Computed values

| compound | symmetry | functional | result |
|---|---|---|---|
| Cs2MnCl6 | Fm-3m | PBE | calculated band gap 1.57 eV |
| La5Sn3 | P63/mcm | r2SCAN+rVV10 | maximum local magnetic moment 0.32 Bohr magnetons; magnetization 0.12 T; magnitude of the spin polarization at the Fermi level 59 %; energy advantage of parallel spin alignment over the best alternative arrangement 22 meV per magnetic atom |
| Na2MgMn2O6 | R-3, no. 148 | r2SCAN+U | maximum local magnetic moment 2.67 Bohr magnetons; magnetization 0.58 T; energy advantage of parallel spin alignment over the best alternative arrangement 0.0 meV per magnetic atom |
| LiCaNiF6 | C2/c | r2SCAN+U | density ρ 3.41 g/cc; formation energy with respect to competing phases 10 meV atom⁻¹ |
| Ca2ZnWO6 | R3 | HSE06 | calculated band gap 4.95 eV |
| CaFe2AsP | P4/mmm, no. 123 | r²SCAN | formation energy per atom -0.66 eV per atom |
| orthorhombic ZnGeN2 | Pna21 | r²SCAN | formation energy per atom -0.32 eV per atom |
| IrPS | P213, no. 198 | r²SCAN | calculated band gap 2.10 eV |